Simulation summary

Within r2SCAN+rVV10, an N atom (in C4H13HfN2O; bonded to 2 C and Hf, and to Ga of the surface) of the adsorbed product of the step O-Hf(NMe2)3* + H2O → O-Hf(NMe2)2(OH)* + HNMe2 (earlier: Hf(NMe2)4 binds at O-H and loses NMe2 as HNMe2) on non-crystalline InGaZnO$_4$ carrying 6.9 OH per nm² of surface (θ = 0.86 nm⁻²) (remark: one small patch, and a learned potential made the glass; the surface is metastable, as it has a lower form; the product may have lower forms) is found to have a r(N-C) of 1.47 Å, a r(N-Hf) of 2.26 Å, a length of the N-Ga bond to the substrate of 1.98 Å and a z coordinate relative to the highest non-hydrogen atom of the slab without adsorbate of 0.8 Å.